Simulation summary

DFT-r2SCAN gives Ti2Nb4In3C3 (space group C2/c) an average Bader volume per Ti atom of 10.2 Å^3, an average Bader volume per Nb atom of 14.5 Å^3, an average Bader volume per In atom of 23.8 Å^3 and an average Bader volume per C atom of 12.1 Å^3.
r2SCAN+U predicts that CaTi4O8 (space group P-1, No. 2) has a Ti 3d PDOS per atom integrated over occupied states of 2.0, a centroid of the occupied Ti 3d PDOS (E_VBM = 0) of -4.60 eV, an O 2p PDOS per atom integrated over occupied states of 5.0 and a centroid of the occupied O 2p PDOS (E_VBM = 0) of -4.88 eV.